PBEsol run on GeSc2Se2Te2 in I-4m2, ε_biax = +0.8% in the (001) plane finished: cell volume per atom = 25.8 Å³/atom
PBE run on Ca3Ni4Ga4 in I-43m finished: largest atomic spin magnetic moment = 0.000 μ_B
r2SCAN run on Li4Mn3ZnO8 in C2/m finished: largest atomic spin magnetic moment = 3.730 μ_B
MACE-MPA-0 (machine-learned potential) run on Ga3PAs2 in I-4m2 finished: cell volume per atom = 22.7 Å³/atom
HSE06@PBE run on 4H-SiC in P63mc, +0.5% uniaxial strain along [0001] finished: computed energy band gap = 3.13 eV; vs observed: unstrained SiC (4H, P63mc): band gap 3.2 eV (indirect)
PBEsol run on LiPb2O6I in Fm-3m (remark: doubtful) finished: directionally averaged hole effective mass (harmonic mean) = 0.999 mₑ
PBEsol run on Ge2GaSb3Te4Se4 in Cm finished: formation energy per atom = -0.09 eV per atom
PBEsol run on ordered Cd0.5Hg0.5Se in R3m finished: cell volume per atom = 28.5 Å³/atom
LDA+U run on ZrSn3O8 in P2 finished: directionally averaged hole effective mass (harmonic mean) = 2.774 mₑ
GW (G₀W₀@PBE) run on Sr3O2Se in P-3m1 finished: computed energy band gap = 3.16 eV
PBEsol run on ordered Ga0.25In0.75Sb in Amm2 finished: a = 4.540 Å, cell length b = 9.090 Å, cell parameter along the c axis = 12.84 Å, density = 5.649 g/cm³, average nearest-neighbor distance ⟨d_NN⟩ = 2.740 Å, d_min(Sb–first shell) = 2.683 Å
PBE+D3 run on rock-salt NaBr in Fm-3m finished: total (electronic + ionic) dielectric constant = 7.1; vs observed: static permittivity 6